the platinum nickel selenide Pt3NiSe4 in #160 (cell parameters taken from Pt3NiTe4) was studied in rev-vdW-DF2, where its calculated energy band gap equals 0.00 eV.